Calculated properties

Within rVV10, GaSb3SeTe5 [#6] (remark: without LO-TO splitting) is found to have a highest-frequency Γ mode without LO–TO splitting of 168 1/cm.

MgHgTe2 [Pmn21] (at 1 GPa) was studied in PET-OMat-S (machine-learned potential) (remark: without LO-TO splitting), where its highest-frequency Γ mode without LO–TO splitting equals 261 1/cm.

Within r2SCAN meta-GGA, Mg2Rh3In [Cmmm] (remark: without LO-TO splitting) is found to have a highest-frequency Γ mode without LO–TO splitting of 309 1/cm.

Within DFT-LDA, HgGeS [#156] (under biaxial strain of +2.4% in the (0001) plane) (remark: doubtful: it relaxed to a cell whose proportions differ from the given one's by over 8%; without LO-TO splitting) is found to have a highest-frequency Γ mode without LO–TO splitting of 321 1/cm.

Within PET-MAD-S 1.6 (machine-learned potential), ordered CsLi2As0.5Sb0.5 [#25] (remark: without LO-TO splitting) is found to have a highest-frequency Γ mode without LO–TO splitting of 438 1/cm.

Ta3W4Mo [#25] was studied in DFT (PBEsol) (remark: without LO-TO splitting), where its highest-frequency Γ mode without LO–TO splitting equals 252 1/cm.

Within r2SCAN meta-GGA, AcBr2I [#63] (ε_[010] = +2%, uniaxial) (remark: without LO-TO splitting) is found to have a highest-frequency Γ mode without LO–TO splitting of 145 1/cm.

Within HSE06 hybrid DFT, Ga2Al2P3Bi [#156] (remark: without LO-TO splitting) is found to have a highest-frequency Γ mode without LO–TO splitting of 433 1/cm.

BaSnSb2O8 [P-3m1] was studied in r2SCAN meta-GGA (remark: without LO-TO splitting), where its highest-frequency Γ mode without LO–TO splitting equals 919 1/cm.

K2ZnGeCl6 [#146] was studied in DFT (PBEsol) (remark: without LO-TO splitting), where its highest-frequency Γ mode without LO–TO splitting equals 344 1/cm.

Within rev-vdW-DF2, ordered ScOBr0.5I0.5 [#99] (remark: without LO-TO splitting) is found to have a highest-frequency Γ mode without LO–TO splitting of 566 1/cm.

Within HSE06 hybrid DFT, Pb3GeS3Se [Pmmm] (remark: without LO-TO splitting) is found to have a highest-frequency Γ mode without LO–TO splitting of 204 1/cm.

Within PET-OMAD-S (machine-learned potential), Y2ZrN3 [#164] (under 4 GPa) (remark: without LO-TO splitting) is found to have a highest-frequency Γ mode without LO–TO splitting of 523 1/cm.

Hf4InGa [C2/m] was studied in r2SCAN meta-GGA (remark: without LO-TO splitting), where its highest-frequency Γ mode without LO–TO splitting equals 190 1/cm.

Within PET-OMat-S (machine-learned potential), MgCdSn2P2As2 [P1] (remark: without LO-TO splitting) is found to have a highest-frequency Γ mode without LO–TO splitting of 338 1/cm.

TaPO5 [P4/nmm] was studied in DFT (PBEsol) (remark: without LO-TO splitting), where its highest-frequency Γ mode without LO–TO splitting equals 1159 1/cm.

Within PET-OMat-S (machine-learned potential), V2IrC [#166] (remark: without LO-TO splitting) is found to have a highest-frequency Γ mode without LO–TO splitting of 720 1/cm.

ZnTiF6 (zinc hexafluorotitanate) [#148] was studied in r2SCAN meta-GGA (remark: without LO-TO splitting), where its highest-frequency Γ mode without LO–TO splitting equals 656 1/cm.

Ir2PdMg3 [Cmmm] was studied in SevenNet-0 (machine-learned potential) (remark: without LO-TO splitting), where its highest-frequency Γ mode without LO–TO splitting equals 289 1/cm.

RbCrF6 [R-3] (-2.4% biaxial strain in the (0001) plane) was studied in HSE06 hybrid DFT (remark: without LO-TO splitting), where its highest-frequency Γ mode without LO–TO splitting equals 685 1/cm.

Within r2SCAN meta-GGA, SrZnOTe [#186] (under biaxial strain of +0.75% in the (10-10) plane) (remark: without LO-TO splitting) is found to have a highest-frequency Γ mode without LO–TO splitting of 581 1/cm.

MoRh3Al2 [#123] was studied in SevenNet-l3i5 (machine-learned potential) (remark: without LO-TO splitting), where its highest-frequency Γ mode without LO–TO splitting equals 346 1/cm.

CaMo2O4 [#141] (ε_[100] = +2.4%, uniaxial) was studied in DFT (PBEsol) (remark: without LO-TO splitting), where its highest-frequency Γ mode without LO–TO splitting equals 588 1/cm.

Within MACE-MPA-0 (machine-learned potential), L12 TiCo3 [#221] (under biaxial strain of -2.4% in the (111) plane) (remark: without LO-TO splitting) is found to have a highest-frequency Γ mode without LO–TO splitting of 304 1/cm.